Computed values

We ran r²SCAN ΔSCF on HSE06 geometries on an N atom (bonded to 4 Ga at 1.95 to 1.97 Å; 3.2 Å from the defect's centre; 3.4 Å into the GaN from the interface) at an N vacancy (charge +1; 4.4 Å into the GaN from the interface) in a stack of SiO2 on GaN(1-100) (remark: atoms' shifts narrowly missed their lab check; one small model of the interface) and found that its N 1s core-level shift relative to the same atom in the defect-free structure is 0.43 eV.